Simulation summary

Q: What does r2SCAN+rVV10 on r2SCAN geometries give for the recoil ejection of F from the surface of HF/Si(100) at a coverage of 0.8 HF per nm² (starting from the clean p(2×2) buckled-dimer surface) (outermost F coordinated to 1 Si of the surface, kicked straight out along the normal, lateral cell area 1.18 nm², 0 K) (remark: the same calculation in r2SCAN missed its lab check on differences between elements' cohesive energies)?
A: The unrelaxed removal energy of neutral F (all atoms fixed) is 5.83 eV.

Q: What does HSE06 on r2SCAN geometries give for the recoil ejection of H from the surface of α-quartz SiO2(0001) with 9.7 geminal silanols per nm² (outermost H coordinated to 1 O of the surface, kicked straight out along the normal, lateral cell area 1.44 nm², 0 K) (remark: not checked against measurements)?
A: The unrelaxed removal energy of neutral H (all atoms fixed) is 5.75 eV.

Q: What does HSE06 on r2SCAN geometries give for the recoil ejection of H from the surface of Si0.5Ge0.5(100), with OH on each dimer's Si and H on its Ge, on alternate sides of the row (outermost H coordinated to 1 O of the surface, kicked straight out along the normal, lateral cell area 1.22 nm², 0 K) (remark: not checked against measurements)?
A: The unrelaxed removal energy of neutral H (all atoms fixed) is 4.68 eV.